stannite Cu2CdSnS4, germanium-for-sulfur substitution, 1 of 16 replaced; MACE-MPA-0 (machine-learned potential); substitution energy: 1.57 eV